Crystal & Space group & Case & Functional & Remark & Result \\
\hline
SrPd$_{2}$Ga & P6$_{3}$/mmc, hexagonal & - & DFT (r2SCAN) & - & formation energy per atom -0.74 eV atom⁻¹ \\
Fe$_{5}$Pt$_{4}$Pd & P2/m, monoclinic & (110) surface, 6.9 Å thick film & hybrid DFT (HSE06) & doubtful: it includes the strain energy of another functional's geometry & surface energy σ 1.97 J m-2 \\
Ba$_{3}$ZrRu$_{2}$O$_{9}$ & P6$_{3}$/mmc, hexagonal & P substituting for O ($\mathrm{P_{O}}$) (next to 2 Ru), 1 of 18 replaced & r2SCAN+D3(BJ)-ATM & - & substitutional energy 4.53 eV \\
ScPtGaAl & Cmc2$_{1}$, orthorhombic & - & MACE-MPA-0 (machine-learned potential) & - & polycrystalline shear modulus in the Voigt-Reuss-Hill approximation 48.33 GPa; isotropic Young's modulus in the Voigt–Reuss–Hill (VRH) scheme 126.9 GPa; ν$_{H}$ 0.313; polycrystalline longitudinal sound velocity 4.674 km/s; transverse acoustic velocity v$_{T}$ in polycrystalline form 2.439 km/s; Debye characteristic temperature from elastic data 314.7 K \\
Ag$_{7}$Cu & P4/mmm, tetragonal & - & PET-OMAD-S (machine-learned potential) & without LO-TO splitting & ω$_{max}$(Γ) 201 1/cm \\
FePt2Ni2 & R3m & (11-20) surface, 8.0 Å film & DFT (r2SCAN) & - & surface energy σ 2.13 J m-2 \\
Y$_{3}$ScAg$_{2}$ & P4/mmm, tetragonal & (101) surface, 13.6 Å thick film & DFT (r2SCAN) & - & surface energy σ 1.19 J m-2 \\
La$_{2}$CoAuC & P4/mmm, tetragonal & - & mBEEF & - & DOS near E$_{F}$ (about ±0.4 eV) 0.557 states/eV per atom \\
HfPtPd$_{2}$ & I4/mmm, tetragonal & (100) surface, 9.9 Å thick film & BEEF-vdW & - & work function Φ 4.51 eV \\
FrPbSb & C2/m & (110) surface, 8.6 Å film & HISS & - & ionization energy 3.81 eV \\
NbWCo$_{4}$ & P$\bar{3}$m1, trigonal & Ti substituting for Nb ($\mathrm{Ti_{Nb}}$), 1 of 6 replaced & DFT (r2SCAN) & - & DOS near E$_{F}$ (about ±0.4 eV) 1.422 states/eV per atom \\
vanadium(IV) selenide & P$\bar{6}$m2, hexagonal & - & DFT-LDA & - & DOS near E$_{F}$ (about ±0.4 eV) 0.619 states/eV per atom; spin polarisation in the vicinity of the Fermi level -15.96 %; largest single-site spin moment (m$_{max}$) 0.790 μ_B \\